Computed values

* Cu<sub>2</sub>ZnIn<sub>2</sub>Se<sub>5</sub> in Cm: PBEsol bulk modulus 63 GPa
* SrPb<sub>2</sub>Se<sub>3</sub> in P-3m1: PET-MAD-S 1.6 (machine-learned potential) bulk modulus 48 GPa
* Sc<sub>4</sub>Ga<sub>3</sub>N<sub>7</sub> in Immm: PBEsol bulk modulus 215 GPa
* MoCuNi2 in I-4m2: MACE-MPA-0 (machine-learned potential) bulk modulus 216 GPa
* TaPSe in Immm: PBEsol bulk modulus 145 GPa
* CuHf<sub>3</sub>N<sub>4</sub> in Pm-3m: PET-MAD-S 1.6 (machine-learned potential) bulk modulus 273 GPa
* CsKAg<sub>2</sub>Te<sub>2</sub> in P-3m1: PBEsol bulk modulus 27 GPa
* CdAlInSeTe3 in P1: PBEsol bulk modulus 29 GPa
* CaSiGeO<sub>5</sub> in C2/c: PBEsol bulk modulus 145 GPa
* Zr<sub>6</sub>ZnSn in Pm-3: PET-OMat-S (machine-learned potential) bulk modulus 94 GPa
* AlWN<sub>3</sub> in P2<sub>1</sub>/m: PET-MAD-S 1.6 (machine-learned potential) bulk modulus 62 GPa
* Ir<sub>2</sub>NiGa in P4/mmm: PBEsol bulk modulus 277 GPa